Simulation summary

Ge(111), with one F on each top Ge atom, etch step (*Ge)3GeF + HCl(g) → (*Ge)2GeClF + *GeH (HCl breaking the Ge-Ge back bond), 1.25 nm² cell by rev-vdW-DF2//r2SCAN+rVV10 (remark: not checked against measurements) → energy of adsorption before the reaction step (negative if bound) -0.12 eV, product energy with respect to the separated reactants 0.34 eV
amorphous Al2O3 with a surface OH concentration of 7.2 per nm², reaction O-H* + SiH3(NiPr2) → O-SiH3* + HNiPr2 (first ligand exchange), 1.11 nm² supercell by rev-vdW-DF2//r2SCAN+rVV10 (remark: not checked against measurements; one patch of a glass that a learned potential made) → energy of adsorption before reaction, with negative values for bound states -0.81 eV, reaction energy ΔE, separated reactants → separated products -0.72 eV, energy of reaction from isolated reactants to isolated products, at the best site identified -0.94 eV, E(adsorbed products) − E(separated reactants), before desorption -1.01 eV, desorption energy of the gaseous product 0.29 eV
clean AlAs(110) slab, reaction As(CH3)3(g) → As(CH3)2* + CH3* (dissociative adsorption; As(CH3)2 goes to the As atom and CH3 to the Al atom) at two bonded surface atoms (bare Al and bare As), cell area 1.36 nm² by RPBE//r2SCAN+rVV10 (remark: not checked against measurements) → energy change on reactant adsorption (adsorbed minus separated) -0.42 eV, energy change on forming the product from the separated reactants -0.05 eV
α-cristobalite SiO2(101) with 4.9 single silanols per nm², reaction O-SiCl3* + H2 → O-SiHCl2* + HCl (co-reactant's ligand exchange; following O-H* + SiCl4 → O-SiCl3* + HCl; the grafted Si is bonded to one O of the surface), 1.63 nm² cell by RPBE//r2SCAN+rVV10 (remark: not checked against measurements) → energy change on reactant adsorption (adsorbed minus separated) 0.07 eV, overall reaction energy ΔE (isolated reactants → isolated products) 0.63 eV, energy of reaction ΔEr at the most favourable site studied (reactants and products both separated) 0.59 eV, energy of reaction with all products still adsorbed, relative to the isolated reactants 0.70 eV, desorption energy of the gas-phase product -0.07 eV